Calculated properties

mBJ predicts that CaMg$_5$As$_4$ (P$\bar{3}$m1, no. 164) (-1% isotropic strain within the (0001) plane) has a CBM effective mass of 0.44 m0.

TM predicts that HfSnPtSe$_6$ (R3, no. 146) has a CBM effective mass of 1.13 m0.

MGGAC predicts that CaHOBr (P63mc) has a CBM effective mass of 0.40 m0.

DFT-PBEsol gives ordered Ba$_{0.5}$Sr$_{0.5}$Al$_2$O$_4$ (P1, no. 1) a CBM effective mass of 0.41 m0.